Computed values

- In₃AsS₃ [#8], uniaxial ε_[001] = +4.5%, ε⊥ = 0: GGA-PBEsol ΔE vs. the undeformed cell 9.091 meV atom⁻¹, uniaxial stress (+ tensile, − compressive) 2.272 GPa
- ordered PbBrI₀.₇₅Cl₀.₂₅ [#8]: r2SCAN+rVV10 mean I–neighbor distance (3 nearest neighbors) 3.217 Å, mean Cl–neighbor distance (3 nearest neighbors) 2.925 Å